Simulation summary

HSE06 gives Lu4C3 (I-43d, cubic) a calculated lowest direct bandgap of 1.26 eV and a density of 10.95 g/cm^3. r2SCAN gives Ni2Be2Ga (I4/mmm) a density of 6.87 g/cm^3, an E_hull (compound itself excluded from the hull) of 87 meV atom⁻¹, a cohesive energy of the solid of 4.27 eV/atom and a DOS at EF of 0.39 per eV per atom. r2SCAN+rVV10 gives Cd4SeS3 (P-43m, cubic) a V/N of 25.8 Å³/atom. r2SCAN+rVV10 gives zinc-blende HgSe (F-43m) a density of 8.00 g/cm^3, a cohesive energy of the solid of 1.95 eV/atom and a DOS at EF of 0.007 per eV per atom. In the lab, it shows a density of 8.26 g/cm³ (cubic) and a cohesive energy of 80 kcal/mol. HSE06 predicts that NaW2N3 (P6_3/mmc, hexagonal) (remark: without spin-orbit coupling) has a calculated bandgap energy of 0.00 eV. r2SCAN+rVV10 predicts that Si2TeSe3 (C2, monoclinic) has a formation energy of -0.38 eV/atom. r2SCAN gives Mg7Mn3V3O13 (R3) a maximum local magnetic moment of 4.13 Bohr magnetons, a saturation magnetisation μ_0M_s of 0.00 T and a magnetic energy difference ΔE = E_other − EFM (lowest-energy other order) of -190 meV per magnetic atom. AMSET without the carriers' screening of phonons (r2SCAN's bands fitted to HSE06's, with spin-orbit coupling) predicts that Sn3SeS2 (Pnma, orthorhombic) (temperature: 900, bands: hse06, carriers: electrons, doping: 19) has an n-type carrier mobility at 900 K computed with AMSET of 47 cm² V⁻¹ s⁻¹, an electron drift mobility along the second-best axis at T = 900 K from AMSET of 50 cm² V⁻¹ s⁻¹, a relative contribution of polar optical phonons to electron scattering in the pure crystal at 900 K of 95 %, an intrinsic electron–polar-phonon scattering rate at 900 K of 128.0 per ps, an AMSET-calculated mobility at 900 K for an electron concentration of 10¹⁹ cm⁻³ of 43 cm² V⁻¹ s⁻¹ and an electrical conductivity at an electron concentration of 10¹⁹ cm⁻³ and 900 K (AMSET) of 68 S/cm. phonons alone in PBEsol, with the spins held in order, at 300 K gives Fe8Co7Cu (Pm-3m, cubic) an intrinsic (phonon-limited) resistivity ρ at room temperature of 2.93 μΩ-cm and a phonon-limited electron MFP at room temperature of 49.9 nm. HSE06 predicts that SrPbLuTaO6 (P21) has a formation energy of -2.85 eV/atom. r2SCAN gives RbGeCl3 (rubidium germanium trichloride) (Pnma, orthorhombic) a magnetic moment of 0.00 μB/atom. HSE06 predicts that HgCdO2 (R-3m, rhombohedral) has a calculated lowest direct bandgap of 2.02 eV, a calculated band gap in the presence of spin-orbit coupling of 2.03 eV, a density of 8.61 g/cm^3 and an E_hull (compound itself excluded from the hull) of -26 meV atom⁻¹. r2SCAN+rVV10 predicts that Hg3Cd5As4Br4 (Pmm2, orthorhombic) has an average electron effective mass of 0.18 m_e. a learned potential, in random cells that it relaxed and DFT didn't gives ScZr4Os5 (R-3m, rhombohedral) (pair: Sc Zr) a chemical ordering energy from an ML potential on its own optimized structures, without DFT reoptimization of 2 meV atom⁻¹. r2SCAN predicts that a Si3B2C6(11-23) slab (R-3c, rhombohedral) has a surface energy per unit area of 1.81 J/m². HSE06 predicts that KAgTa2Si4O14 (Pc, monoclinic) has a calculated lowest direct bandgap of 5.47 eV and a calculated band gap in the presence of spin-orbit coupling of 5.44 eV. HSE06 predicts that Ga3AlP4 (P-43m, cubic) has a calculated lowest direct bandgap of 2.33 eV, a calculated band gap in the presence of spin-orbit coupling of 2.27 eV, a density of 3.66 g/cm^3 and an E_hull (compound itself excluded from the hull) of 4 meV atom⁻¹. r2SCAN+rVV10 predicts that AcCoC2 (P4_1, tetragonal) has a formation energy of -0.20 eV/atom. Boltzmann transport at a constant relaxation time (r2SCAN's bands fitted to HSE06's, with spin-orbit coupling) predicts that OsGa2 (I4/mmm) has a constant-relaxation-time thermoelectric power for 10²⁰ electrons/cm³ at 600 K of -242 uV/K, a conductivity effective mass at a hole concentration of 10²⁰ cm⁻³ and 600 K of 0.21 m_e, a S (p-type, 10²⁰ cm⁻³, 600 K, constant τ) of 125 uV/K, an n-type power factor anisotropy at 600 K (best-axis peak over worst-axis value at the same doping) of 1.8, a thermoelectric power factor (PF) anisotropy ratio, best/worst axis, with hole doping optimised for the best axis (T = 600 K) of 1.8 and a Fermi surface complexity factor at 600 K for an electron concentration of 10²⁰ cm⁻³ of 4.5. r2SCAN gives NiCuSi (P63/mmc) a principal plasma energy ratio ħω_p,mid/ħω_p,max of 1, a flat-surface solar absorptance of 39 %, a visible light transmittance of a film 10 nm thick of 26 %, a LSPR quality factor −ε′/ε″ (λ = 532 nm) of 0.11, a reflectance (532 nm) of 54 % and a reflectivity difference ΔR between polarisations at λ = 532 nm of 8 points. r2SCAN, from the optical spectrum gives FeCo6Ga5 (Cmmm, orthorhombic) a plasma frequency of the Drude term of 3.77 eV. r2SCAN gives a SrBiHfO4(100) slab (I4mm, tetragonal) a surface energy per unit area of 0.33 J/m². Meep, on r2SCAN gives Y3InBi4 (Pm-3m) a WGP ER (λ = 365 nm) of 26.3 dB and a wire grid polarizer transmission (365 nm) of 65 %. AMSET without the carriers' screening of phonons (r2SCAN's bands fitted to HSE06's, with spin-orbit coupling) predicts that W3MoTe8 (P6_3/mmc, hexagonal) (temperature: 900, bands: hse06, carriers: electrons, doping: 19) has an intrinsic electron–polar-phonon scattering rate at 900 K of 19.2 per ps and a thermoelectric power from AMSET for 10¹⁹ electrons/cm³ at 900 K of -539 uV/K.